Within r²SCAN+rVV10, the reaction Si-CH3 + H2S → Si-SH + CH4 of one molecule with one Si-CH3 bond in low-k organosilicate glass (SiCOH) with a 2:3 CH3:Si ratio (Si27C18O45H54 supercell) (scissile bond of 1.84 Å chosen to give a low-energy product, attacked Si center bearing 3 O and 1 C, departing C bearing 3 H and 1 Si, angled 110°, 111° and 111° from that bond) (remark: the glass is a bond-switching model) is found to have a zero-point vibrational energy correction for the pre-reactive complex with respect to the separated molecule and glass of 0.04 eV, a ΔE_ZPE at the TS (vs. free gas + empty glass) of 0.02 eV and a ΔE_ZPE for the reaction of the free gas with the empty glass, with the by-product removed to the gas phase of 0.08 eV.
The reaction Si-N + H2 → Si-H + H-N of one molecule with one Si-N bond in amorphous Si28B24N54C8H10 cell representing SiBCN with 8 at.% H (at one 1.9 Å bond picked for a low product, with the attacked Si bonded to 3 N and 1 C, and the leaving N to 1 B and 2 Si at angles of 103° and 154° to the bond) was studied in r²SCAN+rVV10 (remark: the glass is a bond-switching model; other bonds change too; this glass's gap and easiest reactions may be those of defects), where its zero-point vibrational energy correction for the pre-reactive complex with respect to the separated molecule and glass equals 0.20 eV and its ΔZPE of reaction (vs. free molecule + bare glass) equals 0.33 eV.
Within r²SCAN+rVV10, the reaction P=O + H2O → P(OH)-OH of one molecule with one P=O bond in PSG with a cation fraction P/(P + Si) of 1/9 (model Si32P4O74) (at one 1.45 Å bond picked for a low transition state and for a low product, with the attacked P bonded to 4 O, and the double bond's O to 1 P) (remark: the glass is a bond-switching model) is found to have a zero-point vibrational energy correction for the pre-reactive complex with respect to the separated molecule and glass of 0.12 eV, a ΔE_ZPE at the TS (vs. free gas + empty glass) of 0.01 eV and a ΔZPE of reaction (vs. free molecule + bare glass) of 0.13 eV.
Within r²SCAN+rVV10, the reaction B-N + H2 → B-H + H-N of one molecule with one B-N bond in trigonally bonded (sp²) a-BN (at one 1.51 Å bond selected for low transition-state and product energies, attacked B coordinated by 3 N, leaving N by 3 B, B–N–B angles of 105° and 135° to the breaking bond) (remark: the glass is a bond-switching model) is found to have a zero-point vibrational energy correction for the pre-reactive complex with respect to the separated molecule and glass of 0.13 eV and a ΔZPE of reaction (vs. free molecule + bare glass) of 0.32 eV.